Crystal	Space group	Case	Theory	Remark	Result
gaseous Ti(CH3N(CH3)NH)I3	-	-	ωB97X-D3(BJ)	-	molecular dipole moment 6.57 D
ALD surface step HCOOH* + F* → HCOO* + HF* on Ir(111) with 11.6 nm⁻² of preadsorbed F	-	periodic surface cell of 1.03 square nanometres	r2SCAN+rVV10//rev-vdW-DF2	the same calculation in rev-vdW-DF2 missed its lab check on clean surfaces' barriers; only an estimate, as no saddle converged	barrier height from the separately adsorbed reactants 0.56 eV; transition-state destabilisation relative to the clean surface, both energies referenced to the gas (positive = less stable) -0.18 eV
α-Al2O3(0001) slab with a fluorinated surface holding 15.3 F per nm²	-	reaction Al* + 3 F* + 2 HCOOH(g) → Al vacancy + AlF(HCOO)2(g) + 2 HF(g) at a top Al atom (originally bonded to 3 O and 3 F), in-plane supercell area: 1.37 nm2	ωB97M-V//r2SCAN+rVV10	r2SCAN+rVV10 missed its lab check on which materials etch	overall reaction energy, normalized per atom removed 4.45 eV
splitting of surface-bound Si2Cl6 into 2 surface-bound SiCl3 fragments on silicon-terminated NiSi2(111)	-	-	harmonic transition-state theory on RPBE//rev-vdW-DF2	a lower path, on which other bonds change too, may exist; only an estimate, as no saddle converged	log10 of the site-normalized backward rate constant in s⁻¹ at unit coverages, 300 °C -9.4; log10 of the reaction probability per incident gas molecule at 300 °C -21.7
bare (110) face of tungsten	-	1-hexyne adsorbed, 1.13 nm² periodic slab model	r2SCAN+rVV10	-	adsorption-induced change in cell dipole moment, positive with the positive end outward 0.53 e Å; ΔΦ_ads -0.86 eV; ZPE correction to the adsorption energy -0.01 eV; harmonic adsorption entropy at 250 °C and 1 bar -213 J/(mol K)
bare TiSi2(001) in the C54 phase	-	reaction [C4H9S]* + Hf(NMe2)4 → NMe2* + [C4H9S]Hf(NMe2)3 (Hf(NMe2)4 = tetrakis(dimethylamido)hafnium) at a full inhibitor layer of butanethiol (bound by BuSH → C4H9S* + H*; 5.1 per nm²), less one molecule per cell,, 1.57 nm² periodic slab model	optB88-vdW//r2SCAN+rVV10	not checked against measurements; the slab has a lower form	net reaction energy with reactants and products at infinite separation 1.30 eV
Hf0.5Zr0.5O2 (polar orthorhombic Pca2₁) doped with Gd on 6.25% of the cation sublattice and charge-balanced by vacancies on 1.56% of O sites	-	film orientation (111), +1% biaxial strain, Hf15Zr15Gd2O63 simulation cell, one quasi-random structure	r²SCAN	not checked against measurements	mean static k value at fixed strain 25.2; static dielectric constant perpendicular to the film plane at constant strain 24.2; one third of the trace of the optical dielectric tensor 4.81; static dielectric tensor component ε11 at fixed strain, with 1 along the long axis a 21.2; κ along b (static, fixed strain) 26.8; static dielectric constant along the polar c axis at fixed strain 27.8
bulk HfO2	P21/c	etch reaction HfO2(s) + 4 CH3SH(g) → Hf(SCH3)4(g) + 2 H2O(g)	rev-vdW-DF2//r2SCAN+rVV10	only r2SCAN+rVV10 has a lab check's verdict	overall reaction energy, normalized per atom removed 3.31 eV
perovskite SrSnO3	-	stress-free, space group Pnma, pseudocubic axes a ≤ b ≤ c	GGA-PBEsol	not checked against measurements	avg. ∠M–X–M (X = anion linking MX₆ octahedra) 155.8 deg; maximum lattice angle deviation from 90° 0.3 deg
isolated neutral Nb–W atom pair	-	lowest state found, E(AB) − E(A) − E(B)	scalar-relativistic r2SCAN	not checked against measurements	energy relative to the separated atoms at R = 0.8 Å 608.2 eV; energy relative to the separated atoms at R = 0.9 Å 360.4 eV; energy relative to the separated atoms at R = 1 Å 214.4 eV
zinc-blende GeSi	F-43m	Ru on Ge's site, ordered model, neutral	PBEsol (partly with r2SCAN force constants) + T-matrix and Boltzmann transport	the same calculation in r2SCAN missed its lab check; from a small supercell, whose images affect the defect strongly; the real, disordered material conducts heat much less well	lattice thermal conductivity κL (300 K, 1e17 defects/cm³) 109 W/(m K); phononic thermal conductivity at 300 K with 1 × 10¹⁸ defects per cubic centimeter 108 W/(m K); lattice thermal conductivity (LTC) with 1 × 10^19 defects/cm^3 at T = 300 K 100 W/(m K); lattice thermal conductivity (LTC) with 1 × 10^20 defects/cm^3 at T = 300 K 68.3 W/(m K); κL at 300 K with 1 × 10²¹ defects/cm³ 30.1 W/(m K)
amorphous Si3N4 with 4.3 NH2 and 4.3 NH per nm², carrying the product of N-H* + MoF6 → N-MoF5* + HF	-	reaction MoF5* + H2 → MoHF4* + HF, 1.16 nm² cell, gas at 10 Pa	transition-state theory on rev-vdW-DF2//r2SCAN+rVV10	not checked against measurements; its edge-sharing tetrahedra may be unusually reactive; one patch of a glass that a learned potential made; the precursor's own reaction is doubtful; the slab has a lower form	Arrhenius activation energy for desorption of the gaseous product at 250 °C 0.57 eV; log10 of the desorption rate constant of the gaseous product in s⁻¹ at 250 °C 10.2
ZB GaAs	-	point defect Mg_Ga, net charge -1 e	r²SCAN	such values missed their lab check, which had only other elements; one k-point can split like atoms by about 0.3 eV	initial-state Ga 2p core-level binding-energy shift relative to the perfect crystal, averaged over 12 atoms 4.0 Å from the defect center -0.29 eV
self-trapped holes (peroxide, charge state +2) in amorphous In-Ga-O (In:Ga = 1:1)	-	on atoms within a few Å of an O site at the VBM, initially bonded to Ga (1.85 Å), In (2.06 Å) and In (2.16 Å), EF at the CBM, relative to the pristine film	HSE06	a learned potential made the glass; not checked against measurements, and a related check on crystals missed; one site in one model	formation energy at charge +2 3.32 eV
Si(100)-(2×1), with one H on each dimer atom	-	etch step Br2(g) → Br (on its neighbour Si) + Br (on the site's own Si), with the surface's Si-Si parted (the first reaction of Br2 near the Si-Si back bond of (*Si)2(*SiH)SiH), 1.18 nm² cell	r2SCAN+rVV10	this method missed its lab check on barriers; another bond may react more easily	activation energy from the adsorbed state 0.41 eV; apparent activation barrier relative to the separated reactants 0.04 eV; energy barrier for the back reaction 2.70 eV; max_(i<j) (Ej − Ei) along the reaction path 0.41 eV
alpha-quartz SiO2	-	nearest-neighbor N_O–Mg_Si pair, charge +1, spin 1, about C1 symmetry, nucleus: O with 2 Si at 1.59 to 1.63 Å, 2.79 Å from the atom with the most spin	r2SCAN on HSE06 geometries	-	eQV_zz/h at the ¹⁷O nucleus -5.46 MHz; N↑ − N↓ in the atom's Voronoi cell 0.025 electrons